DFT results

DFT (LDA) gives Ni5PtSi3 in Amm2 (remark: doubtful: it includes the strain energy of another functional's geometry) an energy of mixing from Pt2Si and Ni2Si in the P-62m structure of 30.74 meV/atom.